Computed values

With r²SCAN+rVV10 with HSE06 band edges, we obtain for Cd vacancy in CdZn2Te3 (Cc) (in the growth that favours it most) (remark: further charges may be stable) a midgap formation energy of 0.61 eV.
Calculations on the (110) facet of Sr4MgFe3O12 (Im-3m, no. 229) (top layer a half layer of O, then 2 O and Sr2Fe2O2) with r²SCAN yield a workfunction of 6.52 eV.
Calculations on the (001) facet of ScZrAl2 (P4/mmm, no. 123) (top layer Al, then Zr) with r²SCAN yield a workfunction of 3.80 eV.
With r²SCAN with HSE06 band edges, we obtain for a nitrogen-on-sulfur substitution in BaCu2GeS4 (P3121, no. 152) (site 6c at 0.09 0.76 0.5, in the growth that favours it most) a midgap formation energy of 2.44 eV.